DFT results

β-Si3N4 [P63/m], Al on Si's site next to interstitial H, charge -1, spin 1/2, about Cs symmetry, nucleus: N with 3 Si at 1.74 Å, 2.51 Å from the atom with the most spin; r²SCAN on HSE06 geometries (remark: this charge is never the stable one; in a test radical the isotropic part was over 25% off the all-electron value); a_iso(¹⁴N): 5.49 MHz; dipolar hyperfine coupling T of ¹⁴N (A∥ = A_iso + 2T): 2.50 MHz
wurtzite GaN [P63mc], B on Ga's site next to interstitial N, charge +2, spin 1/2, about Cs symmetry, nucleus: N with 1 B at 1.47 Å and 3 Ga at 1.98 to 2.12 Å, 2.41 Å from the atom with the most spin; HSE; a_iso(¹⁴N): 6.42 MHz; dipolar hyperfine coupling T of ¹⁴N (A∥ = A_iso + 2T): 1.43 MHz; C_Q(¹⁴N): -1.21 MHz; EFG asymmetry parameter η: 0.04; atomic spin population (Voronoi partitioning): 0.025 electrons; net s-electron spin within the atom's projector augmented-wave sphere: 0.002 electrons